DFT results

Within transition-state theory on rev-vdW-DF2//r2SCAN+rVV10 (no better than guessing on published processes), the initial uptake of tricarbonyl(1,3-cyclohexadiene)ruthenium after the inhibitor butylphosphonic acid (100 Pa; a layer with a one-molecule gap in each cell wherever it stays) on TiN(100) (bare) versus OH-terminated a-SiO2 at 4.1 per nm² (precursor supplied at 10 Pa) (remark: this method missed its lab check on sticking probabilities; first steps on ideal surfaces, not a film's selectivity; one patch of a glass that a learned potential made; the slab has a lower form; this approach missed its lab check on selectivity; uptake on TiN(100) may be too low) is found to have a log10 of the uptake rate on TiN(100) over that on SiO2 at 150 °C of -31.7, a log10 of the uptake rate on TiN(100) over that on SiO2 at 250 °C of -26.0 and a log10 of the uptake rate on TiN(100) over that on SiO2 at 350 °C of -22.1.